Calculated properties

ThTl₂As₂O₆ [C2/m] by r²SCAN+rVV10 shifted to the HSE06 gap → energy at which direct absorption first reaches 1 per micrometre 4.05 eV, calculated absorption onset energy minus bandgap 0.60 eV, energy at which direct absorption first reaches 10 per micrometre 4.68 eV, absorption coefficient at 589 nm from direct transitions 0.00 per μm, ideal solar cell efficiency for a 0.5 μm thick absorber with direct absorption only 0.2 %